Simulation summary

a parallel bilayer of MoS2 sliding from AbA BcB to AbA CaC stacking, at +1% biaxial strain, sites lettered from the bottom, anions in capitals | LDA (remark: not checked against measurements) | a (constrained to the lattice constant of an identically strained monolayer): 3.152 Å | change in the electrostatic potential rise from the vacuum below to the vacuum above: 178.3 mV | reversible 2D polarisation P_⊥ (half the absolute change in perpendicular dipole moment per unit area): 0.789 pC/m | interlayer slip barrier: 20.45 meV per unit cell | interlayer sliding barrier per unit area: 2.378 meV/Å² | max. interlayer shear stress: 671 MPa
stack of MoS2, MoS2 and WS2 (bottom to top) in AbA CaC BcB stacking, stacking listed bottom to top, anions in uppercase, layers strained to a common in-plane lattice constant | rev-vdW-DF2 (remark: not checked against measurements) | lattice parameter a: 3.166 Å | interlayer binding energy E_b per interface: 22.63 meV/Å² | potential step (top vacuum minus bottom vacuum): 161.5 mV | perpendicular 2D polarization P_⊥ (positive from bottom to top): 1.430 pC/m